Computed values

* SrPtGa2 (R-3m): r²SCAN average DOS within approximately ±0.2 eV of the Fermi level 0.744 states/eV per atom, mean Fermi speed 4.442 10⁵ m/s, ħω_p (directional average) 5.065 eV, ω_p (basal plane) 5.901 eV, Drude plasma frequency for light polarized along c 2.707 eV, ρ_0λ averaged over transport directions 11.70 10⁻¹⁶ Ω m²
* RuCuBi2O6 (R3), at 4 GPa: PBEsol (remark: not the ground state; doubtful) average DOS within approximately ±0.2 eV of the Fermi level 0.497 states/eV per atom
* Sc2GeS4 (R-3m): rVV10 formation energy -0.88 eV/atom
* LiAlSn2O6 (R3): SevenNet-l3i5 (machine-learned potential) V/N 11.0 A^3/atom